DFT results

formula, space group, case, method, remark, result
alpha-TeO2, P41212, "Cd on Te's site, with the pure elements as reservoirs", HSE06, not checked against measurements, formation energy with Fermi level in mid gap -0.01 eV; most stable charge with Fermi level in mid gap -2 e; formation energy with Fermi level at valence band top (charge -2) 4.19 eV
amorphous InZnO_x (In/Zn = 1/1), -, "O atom (bonded to 4 In and 1 Zn; to 3 In and 1 Zn without the defect; 3.89 Å from the defect) at an O vacancy with one H 2.2 Å away (charge -1; as H on metal; the missing O was bonded to 2 In and 1 Zn; the metals nearest to the vacant site are In at 1.6 Å, In at 1.8 Å, Zn at 2.3 Å, In at 3.2 Å and In at 3.3 Å)", r²SCAN, "not checked against measurements; a learned potential made the glass; the structure isn't a minimum in HSE06; it may ionize in a larger cell; metals trap two of the electrons, and in HSE06 such forms are almost never as stable as charge +1; without the cell's charged background, about 0.2 eV higher per unit of positive charge; with the core hole its sign may differ", initial-state O 1s binding-energy shift (relative to its element's mean in the defect-free film) -0.31 eV; initial-state O 1s binding-energy shift (relative to the same atom without the defect) 0.05 eV
(0001)-oriented α-Al2O3 with a hydroxylated surface (15.3 bridging OH sites/nm²), -, "band of the O-H stretch of OH bonded to Hf (3 modes per cell) at the reacting site before the step O-H* + O-Hf(OH)3* → (O)2Hf(OH)2* + H2O (earlier: HfCl4 binds at O-H and loses Cl as HCl, then H2O replaces the grafted group's Cl with OH, releasing HCl (three times)), 1.4 nm² per periodic cell", PBEsol, such values missed their lab check in r2SCAN+rVV10, harmonic wavenumber (intensity-weighted mean) 3756 cm-1
orthorhombic N2OSi2, "Cmc21, no. 36", "(N(O) + B(Si)) complex, charge +1, spin 1/2, about C1 symmetry, nucleus: Si with 1 O at 1.60 Å and 3 N at 1.69 to 1.83 Å, 2.74 Å from the atom with the most spin", r²SCAN on HSE06 geometries, the isotropic part lacks core polarization, isotropic ²⁹Si hyperfine coupling a -32.6 MHz; axial ²⁹Si hyperfine coupling b (A∥ = a + 2b) -3.46 MHz